First-principles data

MACE-MPA-0 (machine-learned potential) run on La2InGe3Al4 (space group Amm2) finished: lowest q = 0 optical phonon frequency ν_opt (minus sign if imaginary) = 54.91 cm-1
r2SCAN run on InGa3AsBi3 (space group Amm2), +1% isotropic strain within the (001) plane finished: lowest q = 0 optical phonon frequency ν_opt (minus sign if imaginary) = 31.23 cm-1
PBEsol run on Nb2Mo2CN2 (space group Imm2) finished: lowest q = 0 optical phonon frequency ν_opt (minus sign if imaginary) = -130.7 cm-1
r2SCAN run on GaIn3N4 (space group P-4m2) finished: lowest q = 0 optical phonon frequency ν_opt (minus sign if imaginary) = 93.61 cm-1, directionally averaged lattice thermal conductivity κL at room temperature = 65.72 W m-1 K-1, in-plane (⊥ c) lattice thermal conductivity at room temperature = 70.60 W m-1 K-1, lattice thermal conductivity κL along c at room temperature = 55.96 W m-1 K-1, κl,avg (300 K, no isotope scattering) = 67.31 W m-1 K-1
PET-OMat-S+D3(BJ) (machine-learned potential) run on Ca2VN3 (space group C2/c), on the lattice of Ca2NbN3 finished: lowest q = 0 optical phonon frequency ν_opt (minus sign if imaginary) = -238.2 cm-1
HSE06 run on Zn3MgS2Te2 (space group C2), +0.8% strain applied along the [100] axis finished: lowest q = 0 optical phonon frequency ν_opt (minus sign if imaginary) = 69.08 cm-1
r2SCAN run on CaKBN2 (space group I-4m2) finished: lowest q = 0 optical phonon frequency ν_opt (minus sign if imaginary) = 107.3 cm-1
PBEsol run on beta-PtO2, -1.5% strain applied along the [001] axis finished: lowest q = 0 optical phonon frequency ν_opt (minus sign if imaginary) = 178.9 cm-1
r2SCAN run on Mg3N2 (space group P63/mmc) finished: lowest q = 0 optical phonon frequency ν_opt (minus sign if imaginary) = 144.1 cm-1, directionally averaged lattice thermal conductivity κL at room temperature = 11.64 W m-1 K-1, in-plane (⊥ c) lattice thermal conductivity at room temperature = 10.17 W m-1 K-1, lattice thermal conductivity κL along c at room temperature = 14.58 W m-1 K-1, κl,avg (300 K, no isotope scattering) = 11.88 W m-1 K-1
r2SCAN run on Al3PtTi2 (space group P3m1) finished: lowest q = 0 optical phonon frequency ν_opt (minus sign if imaginary) = 57.53 cm-1
PBEsol run on Sn2Pb3S4Se (space group R3m), +0.8% isotropic strain within the (0001) plane finished: lowest q = 0 optical phonon frequency ν_opt (minus sign if imaginary) = 32.05 cm-1
PBEsol run on ScPd5Sb (space group P4/mmm) finished: lowest q = 0 optical phonon frequency ν_opt (minus sign if imaginary) = 104.2 cm-1, phonon-induced electrical resistivity parallel to the basal plane at room temperature = 20.82 μΩ-cm, 300 K lattice-scattering resistivity along c = 12.57 μΩ-cm, electron-phonon coupling constant λ = 0.143, electronic mean free path ℓ at room temperature = 24.49 nm